Calculated properties

Y (0001) in contact with SrF₂ (111) (fluorite type)
functional: r2SCAN+rVV10
interface spacing: 2.37 Å

Ag(001) on ZrO2(111) (baddeleyite structure)
functional: r2SCAN+rVV10
interface spacing: 2.04 Å

W(110) on LaAlO3(10−10) (rhombohedral perovskite structure)
functional: r2SCAN+rVV10
interface spacing: 1.49 Å

Ag (001) in contact with Ga₂O₃ (100) (β-gallia structure)
functional: r2SCAN+rVV10
interface spacing: 2.54 Å